DFT results

ScNbC₂ (R-3m) | DFT-PBEsol | calculated band gap 0.00 eV
Ga₃As₂P (I-4m2), (1 0 0) surface, 6.0 Å thick film | DFT-PBEsol | calculated band gap 0.20 eV